Crystal, Symmetry, Theory, Result
C₂₀H₂₂N₂O, "P1, No. 1", r²SCAN+rVV10, "electrons per atom (filled shells, C 2p) 2.8; band centre from the valence band top (filled shells, C 2p) -5.20 eV; electrons per atom (filled shells, H 1s) 0.7; band centre from the valence band top (filled shells, H 1s) -5.91 eV; electrons per atom (filled shells, O 2p) 4.7; band centre from the valence band top (filled shells, O 2p) -3.07 eV"
Sc₂HfCu, "P4/mmm, No. 123", r2SCAN, "electrons per atom (filled shells, Sc 3d) 1.9; band centre from the Fermi level (filled shells, Sc 3d) -1.39 eV; electrons per atom (filled shells, Hf 5d) 3.2; band centre from the Fermi level (filled shells, Hf 5d) -1.02 eV; electrons per atom (filled shells, Cu 3d) 9.7; band centre from the Fermi level (filled shells, Cu 3d) -3.25 eV"
Zr₃NiIr₂Zn₂In, "Amm2, No. 38", r2SCAN, "electrons per atom (filled shells, Zr 4d) 3.2; band centre from the Fermi level (filled shells, Zr 4d) -2.55 eV; electrons per atom (filled shells, Ni 3d) 9.0; band centre from the Fermi level (filled shells, Ni 3d) -1.74 eV; electrons per atom (filled shells, Ir 5d) 8.0; band centre from the Fermi level (filled shells, Ir 5d) -3.09 eV"
NbCo₄Ir, "F4̄3m, No. 216", r2SCAN, "electrons per atom (filled shells, Nb 4d) 4.5; band centre from the Fermi level (filled shells, Nb 4d) -2.99 eV; electrons per atom (filled shells, Co 3d) 7.7; band centre from the Fermi level (filled shells, Co 3d) -3.18 eV; electrons per atom (filled shells, Ir 5d) 8.0; band centre from the Fermi level (filled shells, Ir 5d) -3.34 eV"